crystal, space group, system, method, remark, result, experiment
orthorhombic CaTi₂N₃ (calcium titanium nitride), Immm, "(010) slab, film thickness 10.3 Å", DFT (LDA), -, electronic density of states near the Fermi level (within about 0.2 eV) 0.354 states/eV per atom, -
4Hb-TaS₂, -, "I at the S position (site 1 of 2), 1 in every 24 substituted", r2SCAN+D3(BJ)-ATM, -, electronic density of states near the Fermi level (within about 0.4 eV) 0.532 states/eV per atom, -
lithium niobate-type TiMgO₃, -, "Cr at the Ti position, 1 in every 8 substituted", DFT-HSE06, "doubtful: differences from other cells or methods may come from unequal k-meshes, smearings or other settings", highest spin moment of any atom 1.753 μ_B, -
HfSbS4, C2/m, -, r2SCAN+D3(BJ), -, electronic density of states near the Fermi level (within about 0.2 eV) 0.291 states/eV per atom, -
Sc₂S₂BrI, -, "neutral Sc vacancy (next to 2 I and 4 S) in a sheet, 36 atoms per supercell, pure elements as reference", MACE-MPA-0 (machine-learned potential), -, energy of formation 6.3 eV, -
tetragonal Mg₂Zn₃S₅ (magnesium zinc sulfide), I4̄m2, "(100) slab, film thickness 7.7 Å", GAM, -, valence band maximum below the vacuum level 6.4 eV, -
wolframite-type MgMoO4, P2/c, "Hf substituting for Mo, 1 in 4", DFT-r2SCAN, -, net spin magnetisation per cell 2 μ_B; highest spin moment of any atom 0.719 μ_B, -
hexagonal SnO₂ (tin oxide), P6₂22, -, MACE-MPA-0 (machine-learned potential), -, heat of formation -1.4 eV per atom, "SnO2 (tetragonal, P42/mnm): formation enthalpy -580.7 kJ/mol (298 K)"
kotulskite (PdTe), P6₃/mmc, "Br at the Te position, 1 in every 16 substituted", SCAN+rVV10, -, electronic density of states near the Fermi level (within about 0.4 eV) 0.512 states/eV per atom, -
PtPd8Zn2, C2/m, "(100) surface, 13.4 Å film", DFT (LDA), -, electronic density of states near the Fermi level (within about 0.2 eV) 1.182 states/eV per atom, -
monoclinic K₂AgAuS₂ (potassium silver gold sulfide), C2/m, -, PET-OMat-S+D3(BJ) (machine-learned potential), -, incompressibility 22 GPa, -
ZrTeS₄, -, nanosheet, DFT-r2SCAN, -, valence band maximum below the vacuum level 6.2 eV, -
orthorhombic Cd₅S₃Te₂, Imm2, -, DFT-HSE06, -, mean atomic volume 29 Å^3/atom, -
AgBS₂, -, "(001)-cut slab, ca. 9 Å thick, in the ordered crystal's own setting, outermost S sites occupied by Te", WC, -, calculated VBM–CBM gap 1.5 eV, -
rhombohedral CdThNAs, R3̄m, "S at the N position, 1 in every 8 substituted", DFT-HSE06, doubtful: it includes the strain energy of another functional's geometry, energy of substitution 0.2 eV, -
Ba₄PtP (barium platinum phosphide), -, "(001)-cut slab, ca. 10 Å thick, in the ordered crystal's own setting, outermost Pt sites occupied by Au", DFT-r2SCAN, -, electronic density of states near the Fermi level (within about 0.2 eV) 0.965 states/eV per atom, -